DFT results

Formula  Symmetry  Case  Theory  Remark  Result
bare tungsten(110)  -  reaction Mo(PhEt)2 → C16H19Mo* + H* (by C-H scission; Mo(PhEt)2 = bis(ethylbenzene)molybdenum) at a full inhibitor layer of pyridine (bound by pyridine → C5H4N* + ½ H2; 4.7 per nm²), less one molecule per cell,, 1.48 nm² supercell, gas pressure 10 Pa  transition-state theory on r2SCAN+rVV10  not checked against measurements; a spectator ligand has slipped on or left its metal; a structure isn't fully relaxed; other bonds change too; the inhibitors move aside, over an unknown barrier; with estimated vibrations  log10 of the reaction probability per collision (250 °C) -2.3
Si dangling bond back-bonded to one Ge, one O and one Si near the interface of HfO<sub>2</sub>/SiO<sub>2</sub> on Si<sub>0.5</sub>Ge<sub>0.5</sub>(001) pseudomorphically strained to Si  -  0.7 Å into the Si0.5Ge0.5 from interface 1, the upper (001) face of Si0.5Ge0.5 against SiO2, total charge 0, reaction: Si• + H2O → Si-OH + H  r2SCAN meta-GGA  one path at one site in one model; the released atom ends up bonded, not free; not checked against measurements  forward barrier 1.94 eV
second transition state in the aqueous cleavage of the Si-C bond of SiF3-CH3 (a cluster model of a low-k organosilicate) by F⁻  -  1 further explicit water, etchant at 1 mol/L, associative path; at this point: Si-O forms  ωB97M-V/SMD//B3LYP-D4  the vibrations don't confirm a saddle  Si-C Wiberg bond order (bond to the leaving group) 0.74; intrinsic atomic orbital charge on the central Si 1.92 e; intrinsic atomic orbital charge on the leaving C -0.93 e; Si-O Wiberg bond order (forming bond) 0.15
N on O's site in amorphous In-Ga-Zn oxide (In:Ga:Zn = 10:1:1)  -  at an O site originally bonded to Zn at 2.03 Å, In at 2.13 Å, In at 2.16 Å, In at 2.37 Å, Fermi level at the conduction band minimum, against ½N2 and ½O2  HSE06 hybrid DFT  a learned potential made the glass; not checked against measurements, and a related check on crystals missed; a single hole may be bound too weakly; one site in one model  formation energy (charge 0) 4.56 eV
Ti(CH<sub>3</sub>CH(CH<sub>2</sub>)CH<sub>3</sub>)Br<sub>3</sub>* + H* → TiBr<sub>3</sub>* + CH<sub>3</sub>CH(CH<sub>3</sub>)CH<sub>3</sub>* on the Al-terminated Al<sub>3</sub>Ti(110) surface  -  -  harmonic transition-state theory on rev-vdW-DF2  this method missed its lab check on barriers; the program warned about an electronic state  log10 of the backward rate constant in s⁻¹ (300 °C, per site at unit coverages) 1.5
InP(100)-(2×2), ending in P dimers with one H each  -  etch step *In + *PH + HF(g) + NH3(g) → *In-F + *PH-H + NH3(g) (HF splitting its H-F bond over In and PH, with NH3 as the proton's relay), 1.39 nm² cell  transition-state theory on r2SCAN+rVV10  not checked against measurements  log10 of the rate constant of crossing the barrier in s⁻¹ (from the adsorbed state, 25 °C) 1.0; log10 of the rate constant of crossing the barrier in s⁻¹ (from the adsorbed state, 250 °C) 5.8; log10 of the rate constant of crossing the barrier in s⁻¹ (from the adsorbed state, 600 °C) 8.4
amorphous Al<sub>2</sub>O<sub>3</sub> surface bearing 7.2 OH groups per nm²  -  reaction MoCl5 → MoCl4* + Cl* (with one of the surface's O pulled off it and onto the Mo in the product's settled form, so that the unit has no bond to the surface), 1.11 nm² periodic slab model  HSE06-D3(BJ)//r2SCAN+rVV10  not checked against measurements; one patch of a glass that a learned potential made; other bonds change too; the slab has a lower form  reaction energy (from the separated reactants to the adsorbed products, with the surface annealed) -3.46 eV
monoclinic HfO2  P21/c  Ta on Hf's site, charge -1, spin 1, about C1 symmetry, nucleus: Hf with 7 O at 2.06 to 2.25 Å, 3.39 Å from the atom with the most spin  DD-PBE0 on HSE06 geometries  hardly checked against measurements for such a metal; the isotropic part lacks core polarization  isotropic ¹⁷⁷Hf hyperfine coupling a 6.70 MHz; axial ¹⁷⁷Hf hyperfine coupling b (A∥ = a + 2b) -0.18 MHz
the reaction Rh(C2H4)2(Cp)* → Rh(cyclo[CCHCHCHCH])(C2H4)2* + H* on Rh(111) precovered with 10.2 O per nm²  -  1.57 nm² cell  r2SCAN+rVV10//rev-vdW-DF2  the same calculation in rev-vdW-DF2 missed its lab check on clean surfaces' barriers; the slab's lower magnetic state isn't used; it binds differently on the clean surface  energy of the transition state less that on the clean surface, both relative to the gas 0.19 eV
atomic H adsorbed on α-cristobalite SiO2(101) with 4.9 NH2 per nm²  -  coverage 0.61 per nm²  RPBE-D3//r2SCAN+rVV10  not checked against measurements; the surface is metastable, as it has a lower form  adsorption energy (negative if bound) -0.12 eV; adsorption energy (against half a free H2 molecule) 2.17 eV
reaction MgI(NH<sub>2</sub>)(g) + e⁻ → MgI(g) + NH<sub>2</sub>⁻(g)  -  -  ωB97M-V//ωB97X-D3(BJ)  not checked against measurements  thermochemical threshold energy at 0 K 2.91 eV
β-Ga2O3  C2/m  Cu on Ga's site, charge -1, spin 1/2, on the Ga site with 6 O at a mean 2.00 Å, about C1 symmetry, nucleus: O with 2 Ga at 1.80 to 1.88 Å and 1 Cu at 2.08 Å, 2.08 Å from the atom with the most spin  HSE06 hybrid DFT  -  principal ¹⁷O hyperfine value (smallest in size) -5.56 MHz; principal ¹⁷O hyperfine value (middle in size) -5.65 MHz; principal ¹⁷O hyperfine value (largest in size) -18.1 MHz; core-polarization part of the isotropic ¹⁷O hyperfine coupling 2.66 MHz
IrF<sub>3</sub>/Ir(211)  -  -  optB88-vdW//rev-vdW-DF2  the same calculation in rev-vdW-DF2 missed its lab check; some starts fell apart, so it may be short-lived  adsorption energy (negative if bound) -4.50 eV; formation energy (against Ir(s), HF(g) and H2(g)) 0.72 eV
H/Si(100)-(2×1) with H-Si-Si-H dimers  -  etch step F2(g) → F (on a further Si) + F (on a further Si), with the surface's Si-Si parted (the first reaction of F2 near the C-Si dimer bond of (*Si)2(*SiH)CH; C in place of the reacting Si atom), lateral cell size: 1.18 nm²  r2SCAN+rVV10  -  zero-point correction to the reaction energy (from the separated reactants to the product) 0.06 eV
gas-phase dissociation SnMe(vinyl) → Sn(vinyl) + CH3  -  -  PBE0-D3(BJ)//ωB97X-D3(BJ)  not checked against measurements  bond dissociation energy at 0 K 2.32 eV
substrate-free ZrO<sub>2</sub> film with a thickness of 6 cation layers, cut parallel to the (001) plane of the polar Pca21 crystal  -  P ∥ c, 1 H<sub>2</sub>O(ads) per face and 1 H⁺ transferred (+ face → − face) per 27 Å² cell  LDA on r2SCAN+rVV10 geometries  not checked against measurements; sensitive to the arrangement of H  vacuum level at the polarization's positive face minus that at its negative face 1.05 eV
CHNC(CH<sub>3</sub>)NC/Ni(111)  -  -  rev-vdW-DF2  this method missed its lab check  formation energy (against CH4(g), NH3(g) and H2(g)) 5.11 eV
the reactant complex of the gas-phase reaction HfCpCl3 + Si(NH2)3 → HfCpCl2 + SiCl(NH2)3  -  doublet; second reactant: a molecular model of a K centre, which is a threefold Si with an unpaired electron; surface modeled: silicon nitride  r2SCAN-D4//ωB97X-D3(BJ)  not checked against measurements; strong spin-orbit coupling is left out  enthalpy at 298 K relative to the separated reactants -102.2 kJ/mol
gas-phase reaction Al(CH3)3 + Si(NH2)4 → Al(NHSi(NH2)3)(CH3)2 + CH4  -  second reactant: a molecular model of an amino group; surface modeled: silicon nitride  transition-state theory with Eckart tunneling on ωB97M-V//ωB97X-D3(BJ)  not checked against measurements  log10 of the rate constant in cm³ molecule⁻¹ s⁻¹ (100 °C, high-pressure limit) -16.6; log10 of the rate constant in cm³ molecule⁻¹ s⁻¹ (200 °C, high-pressure limit) -16.2; log10 of the rate constant in cm³ molecule⁻¹ s⁻¹ (300 °C, high-pressure limit) -15.9; log10 of the rate constant in cm³ molecule⁻¹ s⁻¹ (400 °C, high-pressure limit) -15.6
Al(CH<sub>3</sub>)<sub>3</sub>* → Al(CH<sub>3</sub>)<sub>2</sub>* + CH<sub>3</sub>* on Al-terminated θ-CuAl<sub>2</sub>(001)  -  -  rev-vdW-DF2  this method puts whole depositions too far uphill  reaction energy (each species adsorbed separately) -0.06 eV
a-InGaZnO<sub>4</sub> at a low density of 4.75 g/cm³  -  nearest metal to an H on metal at an O vacancy holding two H (charge 0)  HSE06 on r2SCAN geometries  such values missed their lab check; a learned potential made the glass  size of the quadrupole coupling C_Q of ⁶⁷Zn (mean over 5 sites where that is Zn) 20.3 MHz; size of the quadrupole coupling C_Q of ⁶⁷Zn (lowest of 5 sites where that is Zn) 8.8 MHz; size of the quadrupole coupling C_Q of ⁶⁷Zn (highest of 5 sites where that is Zn) 31.3 MHz; scatter (1σ) of the size of the quadrupole coupling C_Q of ⁶⁷Zn (over 5 sites where that is Zn) 9.0 MHz; size of the quadrupole coupling C_Q of ⁷¹Ga (mean over 6 sites where that is Ga) 24.0 MHz; size of the quadrupole coupling C_Q of ⁷¹Ga (lowest of 6 sites where that is Ga) 10.6 MHz
tantalum disilicide  P6<sub>2</sub>22, hexagonal  Na solute, chemical potentials bounded by the elemental phases or spontaneous vacancy formation, competing compounds not considered  RPBE on r2SCAN geometries  the same calculation in r2SCAN missed its lab check  equilibrium activation energy of diffusion by Si vacancies, from its most stable site (Ta-rich) 2.01 eV; equilibrium activation energy of diffusion by Si vacancies, from its most stable site (Si-rich) 3.35 eV
gas-phase dissociative ionization e⁻ + Te(NMe2) → Te⁺ + NMe2 + 2 e⁻  -  -  B2GP-PLYP-D3(BJ)//ωB97X-D3(BJ)  not checked against measurements  thermochemical threshold energy at 0 K 10.80 eV
gaseous ZrCl3(SMe)  -  name: trichloro(methanethiolato)zirconium  ωB97X-D3(BJ)  -  Hirshfeld charge on the Zr atom 0.57 e; least positive Hirshfeld charge on one Cl atom -0.18 e; most positive Hirshfeld charge on one Cl atom -0.16 e; Hirshfeld charge on the methanethiolato ligand -0.04 e